With r2SCAN-D4/SMD//B3LYP-D4 with no outer waters, we obtain for the aqueous conversion of [In(C3H5O3)(H2O)4]²⁺ (octahedral, singlet, ligand bound by 1 alcohol OH and 1 carboxyl O, protonated at coordinated alcohol O) to [In(C3H5O3)(H2O)6]²⁺ (capped trigonal prismatic, singlet, ligand bound by 1 carboxyl O, protonated at alcohol O) (balanced by liquid water; ligand, in any protonation state: L-lactate) (remark: not checked against measurements) a standard-state Gibbs free energy change (25 °C) of 22.4 kJ mol⁻¹.
Calculations on the reaction SiMe3(NMe2) → SiMe3* + NMe2* (dissociative adsorption) on unfunctionalized a-Al2O3 (1.11 nm² surface cell) with r2SCAN+rVV10 (remark: one patch of a glass that a learned potential made) yield a saddle-point distance R(Si···O) of the bond formed in the reaction of 1.88 Å, a saddle-point distance R(N···Al) of the bond formed in the reaction of 1.88 Å and a TS bond length of the scissile Si-N bond of 2.09 Å.
Calculations on a surface O atom (bonded to H, Ga and In; 0.3 Å below the surface's top heavy atom; one of 2 alike) of amorphous InGaZnO4 with 6.9 OH per nm² with r2SCAN+rVV10 (remark: one small patch, and a learned potential made the glass; the surface is metastable, as it has a lower form) yield a r(O-H) of 0.96 Å, a r(O-Ga) of 1.95 Å and a r(O-In) of 2.11 Å.
Calculations on HfI4 adsorbed on TiN(111), with a full layer of NH in the places of the next N (coverage 1.08 per nm², intact) with r2SCAN+rVV10 (remark: an idealized termination) yield a closest bonding distance of adsorbate Hf to surface N of 2.24 Å, a min. d(H···I), H-bond with surface N-H as the donor of 2.32 Å and a largest adsorption-induced change in Hf-I bond length of 0.370 Å.
Calculations on Tc on Si's site in β-Si3N4 (P63/m) (in its lowest form at each charge) with DD-r2SCAN (remark: the supercell may bias an open shell's anisotropy; not checked against measurements) yield a minimum principal component of the elastic dipole tensor for q = 0 (positive = expansive) of 6.3 eV, a P2 (q = 0), elastic dipole tensor eigenvalue with P1 ≤ P2 ≤ P3 (positive for expansion) of 14.5 eV and a maximum eigenvalue of the elastic dipole tensor Pij for q = 0 (positive = expansive) of 17.9 eV.
Calculations on an F atom (bonded to 4 Mg of the surface) of reacted F2 (split into 2 × F (on Mg)) on clean MgO(100) (surface coverage 0.71 nm⁻²) with r2SCAN+rVV10 (remark: other products may be lower) yield a shortest F–Mg bond length to the surface of 1.98 Å, a maximum F–Mg bond distance to the substrate of 2.26 Å and a vertical offset Δz from the highest non-H atom of the pre-adsorption surface of -0.2 Å.
Calculations on monoclinic (P21/c) HfO2 with Sm on 12.5% of the cation sites and compensating vacancies on 3.12% of the O sites (stress-free, one quasi-random Hf28Sm4O62 cell) with r2SCAN+rVV10 yield an effective CN of Sm of 6.7, an average bond length of Sm of 2.329 Å, an effective CN of Hf of 6.5, an average bond length of Hf of 2.122 Å, an effective CN of O of 3.3 and an average bond length of O of 2.136 Å.
Calculations on the aqueous cleavage of the Si-N bond of Si(NHSiH3)2(NH2)-NH2 (a cluster model of silicon nitride) by acid hydrolysis with H3O⁺ (3 further explicit waters, etchant at 1 mol/L, associative path) with ωB97M-V/SMD//B3LYP-D4 (remark: this method missed its lab check; the vibrations don't confirm a saddle; ωB97M-V's Si-N barriers are far below those from measured etch rates) yield a gas-phase electronic energy term in the Gibbs free energy barrier ΔG‡ at 25 °C of 49.2 kJ mol⁻¹, a ΔΔG‡_solv (continuum model, 25 °C) of -36.1 kJ mol⁻¹, a ΔZPVE term in ΔG‡ (25 °C) of 3.9 kJ mol⁻¹, a thermal enthalpy term ΔH‡_therm of the Gibbs energy of activation at 25 °C of -2.8 kJ mol⁻¹ and a contribution of the entropy of activation to ΔG‡ at 25 °C (−TΔS‡) of 7.0 kJ mol⁻¹.
With r2SCAN on PBEsol geometries, we obtain for B randomly substituted for N in tantalum heminitride (P-3m1) (36% of N sites, equivalent to 12.1 per 100 total lattice sites) a N(EF) of 0.33 states/(eV atom).
Calculations on the gas-phase dissociative ionization e⁻ + Ga(iPr)2 → Ga(iPr) + iPr⁺ + 2 e⁻ with PBE0-D3(BJ)//ωB97X-D3(BJ) (remark: not checked against measurements) yield a thermodynamic threshold energy at 0 K of 8.45 eV.
With optB88-vdW//rev-vdW-DF2, we obtain for CH2 adsorbed on Al-terminated RuAl(100) precovered with 7.4 CH3 per nm² (1.07 nm² cell) (remark: the same calculation in rev-vdW-DF2 missed its lab check on clean surfaces) a formation energy referenced to gas-phase CH4 and H2 of 1.76 eV and an adsorption energy difference from the bare surface (positive if weaker) of 0.78 eV.
With DFT-PBEsol, we obtain for C at the Mo/SiO2 coincidence phase boundary, (110) plane of Mo against the O-terminated (0001) plane of α-quartz SiO2 (1 solute per 1.19 nm², 17:6 surface unit cell match, twist angle 4.7°, SiO2 strain -0.9% and -4.3%) (remark: the same calculation in r2SCAN missed its lab check; an idealized interface, with no sites tried inside the SiO2; the partner has distorted; the conductor would break within itself first; the fracture surfaces are metastable; the bare oxygen-rich face may have a lower form) a ΔW_sep per solute atom (Rice-Wang), solute on the Mo fracture surface, negative for embrittlement of -0.42 eV.
With r2SCAN+rVV10, we obtain for polar orthorhombic (Pca21) Hf0.5Zr0.5O2 with Ce on 25% of the cation sites (stress-free, one quasi-random Hf12Zr12Ce8O64 cell, single domain, axis 1 the long one and 3 along the polarization as counted from fluorite) (remark: not checked against measurements; functionals disagree widely) a stress-form piezoelectric constant (e33) of -1.30 C/m².
With RPBE//r2SCAN+rVV10, we obtain for the etch step *Hf + *OH + HCl(g) → *Hf-Cl + H2O(g) (HCl turning OH into H2O) on hydroxylated monoclinic HfO2(-111), with 2.3 terminal OH and 2.3 bridging OH per nm² (1.31 nm² cell) (remark: not checked against measurements; a barrierless path may exist; a lower path may exist) an intrinsic barrier from the adsorbed state of 0.11 eV and an ETS relative to the separated reactants of 0.12 eV.
Calculations on the reaction H2O* → OH* + H* on Mo(111) with rev-vdW-DF2 (remark: this method missed its lab check) yield a forward barrier Ea,fwd, referenced to the adsorbed reactant of 0.47 eV and a transition-state energy relative to the gas-phase reactant of -0.30 eV.
Calculations on the gas-phase dissociative electron attachment e⁻ + Si(OH)(OEt)2 → Si(OH)(OEt) + OEt⁻ with B2GP-PLYP-D3(BJ)//ωB97X-D3(BJ) (remark: not checked against measurements) yield a thermodynamic threshold energy at 0 K of 1.24 eV.